DFT results

crystal  space group  method  result
Bi2ZnMg3Sb2N8  P1, #1  HSE  V/N 14.8 Å^3/atom
Zn6Ir3Mg2  C2/m, #12  r2SCAN+SOC  theoretical bandgap energy 0.00 eV